DFT results

At the GAM level, the (110) surface of MgTiIrGa (F-43m) (19.7 Å film) (remark: doubtful: it includes the strain energy of another functional's geometry) shows a surface energy of 2.15 J m-2.
According to HSE06, the (100) facet of orthorhombic InAlO3 (Pnma) (10.5 Å film) has a surface energy of 1.48 J m-2.
According to optB88-vdW, the (10-11) facet of rhombohedral Pd3S2 (R32) (13.1 Å film) (remark: doubtful: it includes the strain energy of another functional's geometry) has a surface energy of 0.80 J m-2.
According to PBEsol, the (100) facet of tetragonal Nb6VPt (I4/mmm) (11.4 Å film) has a surface energy of 2.41 J m-2.
At the MACE-MPA-0 (machine-learned potential) level, the (010) facet of orthorhombic CuSbTe (Pnma) (8.6 Å film) shows a surface energy of 0.26 J m-2.
At the PBEsol level, the (001) facet of orthorhombic Rb2CdO2 (Pbcn) (9.4 Å film) shows a surface energy of 0.38 J m-2.
According to r²SCAN, the (110) facet of tetragonal ScTi4Ir5 (P4/mmm) (4.2 Å film) has a surface energy of 2.15 J m-2.
According to r²SCAN+SOC, the (11-20) surface of CoNiCu2 (R-3m) (3.7 Å film) (remark: doubtful: it includes the strain energy of another functional's geometry) has a surface energy of 2.16 J m-2.
At the BEEF-vdW level, the (11-20) facet of trigonal PtSbSe (P3m1) (3.9 Å film) (remark: doubtful: it includes the strain energy of another functional's geometry) shows a surface energy of 0.49 J m-2.
According to PBEsol, the (110) facet of tetragonal Co2Pt2NiAl (P4mm) (5.7 Å film) has a surface energy of 2.40 J m-2.
At the PBEsol level, the (100) facet of orthorhombic Ag3AsS4 (Pmn2_1) (7.7 Å film) shows a surface energy of 0.30 J m-2.
At the HSE06 level, the (110) surface of PdAuSn (I4mm) (15.0 Å film) (remark: doubtful: it includes the strain energy of another functional's geometry) shows a surface energy of 0.48 J m-2.
At the r²SCAN+D3(BJ) level, the (001) surface of CsBH4 (F-43m) (3.6 Å film) shows a surface energy of 0.14 J m-2.
At the TM level, the (10-10) facet of trigonal HfNiAuAl (P-3m1) (7.3 Å film) (remark: doubtful: it includes the strain energy of another functional's geometry) shows a surface energy of 2.50 J m-2.
According to LDA, the (010) facet of orthorhombic Sn2Ge3SeTe4 (Imm2) (12.0 Å film) (remark: doubtful: it includes the strain energy of another functional's geometry) has a surface energy of 0.29 J m-2.
According to r²SCAN, the (100) facet of orthorhombic Al2BAs3 (Imm2) (11.2 Å film) has a surface energy of 0.77 J m-2.
At the r²SCAN level, the (11-20) facet of rhombohedral SrMg2Cu2Sn2 (R-3m) (11.2 Å film) shows a surface energy of 0.86 J m-2.
According to r²SCAN, the (10-10) facet of trigonal K2NbCl6 (P-3m1) (11.9 Å film) has a surface energy of 0.12 J m-2.
At the PBEsol level, the (010) facet of orthorhombic RhNi3Si2 (Pmc2_1) (13.8 Å film) shows a surface energy of 2.44 J m-2.
According to rigid-ion Morse (force field), the (110) surface of Mg2Si3O8 (C2/m) (4.7 Å film) has a surface energy of 0.97 J m-2.
According to HISS, the (10-10) facet of hexagonal Hf3Au2CuAl3 (P-62m) (17.5 Å film) (remark: doubtful: it includes the strain energy of another functional's geometry) has a surface energy of 2.15 J m-2.
According to PET-OMat-S (machine-learned potential), the (0001) surface of VRu3 (P63/mmc) (4.2 Å film) has a surface energy of 2.12 J m-2.
According to AM05, the (010) facet of orthorhombic Ta3W2Mo (Cmmm) (6.8 Å film) (remark: doubtful: it includes the strain energy of another functional's geometry) has a surface energy of 3.36 J m-2.
According to PBEsol, the (100) facet of tetragonal HfCo2B2 (I4/mmm) (3.4 Å film) has a surface energy of 3.47 J m-2.